Computed values

ωB97X-D3(BJ) gives the gas-phase reaction Mo(CO)5 + SiF(OH)(OSiH3)2 → MoH(OSiF(OSiH3)2)(CO)5 (second reactant: a molecular model of a silanol beside a fluoride; surface modeled: silica) (remark: the path may end in a higher isomer of the product) a H-O distance (broken bond, in the product) of 3.66 Å, a H-O Mayer bond order (broken bond, in the product) of 0.00 and a Mo-H Mayer bond order (new bond in the product) of 0.69. ωB97X-D3(BJ) predicts that the reactant complex of the gas-phase protolysis Co(acac)2 + H2O2 → Co(acac)(OOH) + Hacac (quartet; Hacac: acetylacetone (enol), acac: acetylacetonate) has a H-O distance (bond that the reaction forms) of 1.93 Å and a H-O Mayer bond order (bond that the reaction forms) of 0.05. ωB97X-D3(BJ) predicts that the reactant complex of the gas-phase protolysis Al(CH3CH(CH3)O)(CH3)2 + CH3SH → Al(CH3S)(CH3)2 + CH3CH(CH3)OH (singlet spin state) has a H-O distance (bond that the reaction forms) of 3.18 Å and a H-O Mayer bond order (bond that the reaction forms) of 0.00. ωB97X-D3(BJ) gives the transition state of the gas-phase silylation Cu(hfac)(cod) + SiH4 → Cu(SiH3)(cod) + Hhfac (singlet path; Hhfac: hexafluoroacetylacetone (enol), cod: 1,5-cyclooctadiene, hfac: hexafluoroacetylacetonate) a H-O distance (forming bond) of 1.21 Å and a H-O Mayer bond order (forming bond) of 0.39.